| formula | system | functional | density of states within about 0.4 eV of the Fermi level [states/eV per atom] | spin polarisation near the Fermi level [%] | net spin moment of the cell [μB] | largest spin moment on one atom [μB] |
|---|---|---|---|---|---|---|
| Heusler SnCo2Mn | silver-for-manganese substitution, 12.5% Ag doping | r²SCAN | 0.521 | -8.42 | 40.08 | 3.527 |